Formula & Symmetry & Theory & Theoretical spin-orbit-corrected direct band-gap energy [eV] \\
\hline
LiBaSbS3 & Pbam & r²SCAN+rVV10 & 2.24 \\